compound, system, method, remark, result
amorphous Ga-Zn mixed oxide with a molar Ga-to-Zn ratio of 1:5, "O atom (neighbours Zn at 1.89 Å (which has 3 O), Zn at 1.98 Å (4 O), Zn at 2.06 Å (4 O), Zn at 2.17 Å (3 O); 3.3 Å from the defect) at an O vacancy holding one H (charge -1; as H on metal; the missing O was bonded to 4 Zn; nearest metals Zn at 1.7 Å, Zn at 2.1 Å, Zn at 2.2 Å, Zn at 2.7 Å and Ga at 3.1 Å)", LAK on r2SCAN geometries, "such values missed their lab check; a learned potential made the glass; it may ionize in a larger cell; metals trap two of the electrons, and in HSE06 such forms are almost never as stable as charge +1", quadrupole coupling C_Q of ¹⁷O 1.74 MHz; field-gradient asymmetry η 0.31
am-InGaZnO₄, "O atom (bonded to 1 In, 1 Ga and 2 Zn; 3.27 Å from the defect) at interstitial H (charge -1; as H on metal; nearest metals Zn at 1.6 Å, Ga at 1.9 Å, Zn at 2.7 Å, Zn at 3.0 Å and Zn at 3.6 Å)", HSE06 on r2SCAN geometries, such values missed their lab check; a learned potential made the glass; usually not the lowest form at this charge, quadrupole coupling C_Q of ¹⁷O -3.05 MHz
amorphous In-Ga-Zn-O (In:Ga:Zn = 1:4:1), "O atom (bonded to 2 Ga and 1 Zn at 1.85 to 2.00 Å), pristine, quenched model 2", r2SCAN with semicore states, such values missed their lab check; a learned potential made the glass, quadrupole coupling C_Q of ¹⁷O 3.78 MHz
amorphous In-Ga-Zn-O (In:Ga:Zn = 1:1:2), "O atom (bonded to 1 In, 1 Ga and 2 Zn at 1.96 to 2.28 Å), pristine, quenched model 6", r2SCAN meta-GGA, such values missed their lab check; a learned potential made the glass, quadrupole coupling C_Q of ¹⁷O -2.69 MHz; field-gradient asymmetry η 0.51
amorphous In-Ga-Zn oxide (In:Ga:Zn = 2:3:1), "O atom (bonded to 3 Ga; 2.26 Å from the defect) at an O vacancy holding two H (charge +2; as one H on metal and a hydroxyl; the missing O was bonded to 1 In and 2 Ga; nearest metals Ga at 2.0 Å, In at 2.0 Å, Ga at 2.5 Å, Zn at 3.5 Å and Ga at 3.5 Å)", r2SCAN meta-GGA, such values missed their lab check; a learned potential made the glass, quadrupole coupling C_Q of ¹⁷O 5.41 MHz; field-gradient asymmetry η 0.39
amorphous In-Ga-Zn oxide (In:Ga:Zn = 5:1:3), "O atom (bonded to 2 In and 1 Ga; 2.64 Å from the defect) at an O vacancy holding two H (charge 0; as two H on metals; the missing O was bonded to 2 In and 1 Zn; nearest metals In at 2.1 Å, In at 2.1 Å, Zn at 2.2 Å, In at 3.2 Å and Zn at 3.2 Å)", LAK on r2SCAN geometries, such values missed their lab check; a learned potential made the glass, quadrupole coupling C_Q of ¹⁷O 5.00 MHz
amorphous In-Ga-Zn-O (In:Ga:Zn = 2:2:1), "O atom (bonded to 2 In and 2 Zn at 1.93 to 2.31 Å), pristine, quenched model 1", r2SCAN meta-GGA, such values missed their lab check; a learned potential made the glass, quadrupole coupling C_Q of ¹⁷O 3.02 MHz; field-gradient asymmetry η 0.11
amorphous In-Ga-Zn oxide (In:Ga:Zn = 3:1:1), "O atom (bonded to 4 In; 2.89 Å from the defect) at an O vacancy holding two H (charge +2; as one H on metal and a hydroxyl; the missing O was bonded to 3 In and 1 Ga; nearest metals Ga at 1.7 Å, In at 2.3 Å, In at 2.6 Å, In at 2.9 Å and In at 3.3 Å)", HSE06 on r2SCAN geometries, such values missed their lab check; a learned potential made the glass, quadrupole coupling C_Q of ¹⁷O 2.11 MHz
amorphous In-Ga oxide (In:Ga = 1:1), "O atom (bonded to 2 In and 1 Ga at 1.93 to 2.13 Å), defect-free, quenched sample 3", r2SCAN meta-GGA, such values missed their lab check; a learned potential made the glass, quadrupole coupling C_Q of ¹⁷O 5.62 MHz; field-gradient asymmetry η 0.35
amorphous In-Ga-Zn-O (In:Ga:Zn = 3:1:2), "O atom (bonded to 2 In and 2 Zn; 3.27 Å from the defect) at an O vacancy (charge +2; the missing O was bonded to 1 In and 2 Zn; nearest metals Zn at 2.2 Å, In at 2.6 Å, Zn at 2.9 Å, Zn at 3.2 Å and In at 3.2 Å)", r2SCAN meta-GGA, such values missed their lab check; a learned potential made the glass, quadrupole coupling C_Q of ¹⁷O 2.04 MHz; field-gradient asymmetry η 0.88
amorphous In-Ga-Zn-O (In:Ga:Zn = 1:3:6), "O atom (bonded to 1 Ga and 3 Zn; 3.55 Å from the defect) at interstitial H (charge -1; as a hydroxyl; nearest metals Zn at 2.4 Å, Ga at 2.4 Å, Zn at 2.6 Å, Ga at 2.9 Å and Zn at 3.2 Å)", LAK on r2SCAN geometries, "such values missed their lab check; a learned potential made the glass; it may ionize in a larger cell; metals trap two of the electrons, and in HSE06 such forms are almost never as stable as charge +1", quadrupole coupling C_Q of ¹⁷O -2.95 MHz
amorphous In-Ga-Zn oxide (In:Ga:Zn = 10:1:1), "O atom (bonded to 4 In; 3.52 Å from the defect) at an O vacancy (charge 0; the missing O was bonded to 4 In; nearest metals In at 1.9 Å, In at 2.1 Å, In at 2.3 Å, In at 2.3 Å and In at 3.4 Å)", HSE06 on r2SCAN geometries, "such values missed their lab check; a learned potential made the glass; the sign means little, as η is near 1", quadrupole coupling C_Q of ¹⁷O -1.86 MHz